With HSE06 on r2SCAN geometries, we obtain for a Ga atom (neighbours O at 1.81, 1.85 and 1.87 Å; nearest metal Ga at 3.10 Å; 1.8 Å from the defect) with the most spin in its sphere at an O vacancy (charge +1; the missing O was bonded to 1 In, 1 Ga and 2 Zn; nearest metals Ga at 1.8 Å, Zn at 2.1 Å, Zn at 2.1 Å, In at 2.7 Å and In at 3.2 Å) in InGaZnO₄ with an amorphous structure (remark: not checked against measurements; a learned potential made the glass; this method's Ga and In couplings were 30 to 70% too small in two measured radicals; the isotropic part lacks core polarization; this form is never the stable one in HSE06) a Fermi contact term of the ⁶⁹Ga nucleus of 1239 MHz, a smallest-magnitude ⁶⁹Ga A-tensor principal value of 1181 MHz, an intermediate-magnitude ⁶⁹Ga A-tensor principal component of 1184 MHz and a ⁶⁹Ga HFC tensor principal value of greatest magnitude of 1351 MHz.

With HSE06 on r2SCAN geometries, we obtain for a Ga atom (neighbours O at 1.82, 1.83, 1.85 and 1.85 Å; nearest metal Ga at 2.96 Å; 2.15 Å from the defect) at an O vacancy holding one H (charge 0; as H on metal; the missing O was bonded to 3 Ga; nearest metals Ga at 2.2 Å, Ga at 2.4 Å, Ga at 2.6 Å, Ga at 3.1 Å and Ga at 3.3 Å) in amorphous Ga2O3 (remark: not checked against measurements; a learned potential made the glass; this method's Ga and In couplings were 30 to 70% too small in two measured radicals; the isotropic part lacks core polarization; this form is never the stable one in HSE06) a Fermi contact term of the ⁶⁹Ga nucleus of -13.6 MHz, a smallest-magnitude ⁶⁹Ga A-tensor principal value of -13.3 MHz, an intermediate-magnitude ⁶⁹Ga A-tensor principal component of -13.6 MHz and a ⁶⁹Ga HFC tensor principal value of greatest magnitude of -13.8 MHz.